Computed values

LDA predicts that A15 Mo₃Al in Pm3̄n has a near-Fermi-level density of states (DOS, window half-width ≈ 0.4 eV) of 0.425 states/eV per atom.
PBE predicts that a neutral vacancy on the Nb sublattice in C2 Nb1 V1 in P6̄m2 (supercell of 36 atoms) has a near-Fermi-level density of states (DOS, window half-width ≈ 0.4 eV) of 0.664 states/eV per atom, a spin polarization ratio near the Fermi energy of 2.17 %, a net magnetic moment of the simulation cell (spin only) of 1.532 μB and a max. atomic spin moment m_s of 0.384 μB.